Calculated properties

r²SCAN gives Zr5Co2Ge [I4/mcm] a ΔEf of -0.34 eV/atom.
r2SCAN+rVV10 gives Cs4AuI3 [Cmmm] an average volume of cesium atoms by Bader partitioning of 42.0 Å³, an average volume of gold atoms by Bader partitioning of 54.9 Å³ and an average volume of iodine atoms by Bader partitioning of 63.2 Å³.
r²SCAN gives BaCaPd [#11] an interband ε2 at 0.5 eV of 37, an interband ε2 at 0.75 eV of 36, an interband ε2 at 1 eV of 35, an interband ε2 at 1.25 eV of 28, an interband ε2 at 1.5 eV of 17 and an interband ε2 at 2 eV of 9.8.
r²SCAN predicts that Zr₆In₂H [#225] has a volume of 20.0 Å3/atom.
r2SCAN shifted to the HSE06 gap predicts that Ba₂InF₇ [#14] has a refractive index extrapolated to infinite wavelength of 1.53, an ion-clamped dielectric constant of 2.34, a refractive index at 589 nm of 1.54, a Δn (long-wavelength limit) of 0.006, a birefringence value (Δn) at λ = 589 nm of 0.006 and a Vd of 88.
r²SCAN predicts that LaMgAuZn [#216] has a N(EF) with SOC of 0.46 per eV per atom.
r²SCAN gives Mg₂Ag₅In₃ [#12] a CIE L* of 90, a CIELAB a* of -1, a CIELAB b* of -1 and a C* of 2.
r²SCAN gives LaFeGa₃ [#221] a N_5d(EF) of La in states/(eV·La atom) of 0.42, a N_4f(EF) of La in states/(eV·La atom) of 0.066, a N_3d(EF) of Fe in states/(eV·Fe atom) of 0.62, a N_4s(EF) of Ga in states/(eV·Ga atom) of 0.012 and a N_4p(EF) of Ga in states/(eV·Ga atom) of 0.15.
r2SCAN+rVV10 predicts that Eu₂PI [#166] has an average volume of europium atoms by Bader partitioning of 21.6 Å³, an average volume of phosphorus atoms by Bader partitioning of 36.0 Å³ and an average volume of iodine atoms by Bader partitioning of 44.7 Å³.
r²SCAN predicts that BaMg₂OsH₈ [#131] has a pressure derivative of the band gap of 23.2 meV/GPa, a theoretical band gap volume deformation potential of -1.32 eV, a theoretical volume deformation potential of the minimum direct band gap of -1.33 eV and a modulus of hydrostatic compression of 56.7 GPa.
r²SCAN gives Sr₂Cu₃AgAs₄ [#115] a λ at the reflectance dip of 590 nm and a dip reflectance of 28 %.
r²SCAN gives Zr₃Rh [#123] an average volume of zirconium atoms by Bader partitioning of 19.0 Å³ and an average volume of rhodium atoms by Bader partitioning of 23.3 Å³.